First-principles data

DFT (r2SCAN) run on GaAu5Sr (space group I-4m2), (100) surface, t_film = 3.6 Å (remark: doubtful) finished: density of states within about 0.2 eV of the Fermi energy = 0.272 states/eV per atom